Formula, System, Method, Remark, Result
N on O's site near the interface of monoclinic HfO2(001) on amorphous SiO2, "0.5 Å into the monoclinic HfO2 from interface 2, at a site bonded to 2 Hf + 1 Si", TASK, one site in one model; the same calculation in HSE06 missed its lab check, (0/-1) charge transition level above the VBM of monoclinic HfO2 1.52 eV
"amorphous multicomponent oxide with In, Ga and Zn cations in a mole ratio of 4:1:1", "O atom (neighbours Zn at 1.91 Å (which has 4 O), In at 2.07 Å (5 O), In at 2.15 Å (4 O); 3.46 Å from the defect) at an O vacancy (charge 0; the missing O was bonded to 3 In and 1 Zn; nearest metals In at 1.9 Å, In at 2.2 Å, Zn at 2.5 Å, In at 2.6 Å and Ga at 3.2 Å)", HSE06 ΔSCF on r2SCAN geometries, not checked against measurements; a learned potential made the glass, "EB(O 1s) − ⟨EB(O 1s, defect-free film)⟩ -0.78 eV"
4H-silicon carbide, "vanadium substitutional on Si paired with a missing C atom, 4H polytype, charge 0, spin 1/2, on the hexagonal site of C and the hexagonal site of Si, about Cs symmetry, nucleus: V with 3 C at 2.05 Å, part of the defect and with the most spin", r2SCAN on HSE06 geometries, not checked against measurements, CQ(⁵¹V) 3.21 MHz
amorphous indium zinc oxide with an atomic In:Zn ratio of 1:3, "O atom (neighbours Zn at 1.84 Å (which has 3 O), Zn at 1.94 Å (4 O), Zn at 1.96 Å (4 O), Zn at 2.24 Å (4 O); 3.4 Å from the defect) at an O vacancy holding one H (charge +1; as H on metal; the missing O was bonded to 4 Zn; nearest metals Zn at 1.9 Å, Zn at 2.0 Å, Zn at 2.1 Å, Zn at 2.7 Å and Zn at 3.4 Å)", DFT (r2SCAN), such values missed their lab check; a learned potential made the glass, oxygen-17 quadrupolar coupling C_Q 2.94 MHz; electric field gradient asymmetry parameter 0.41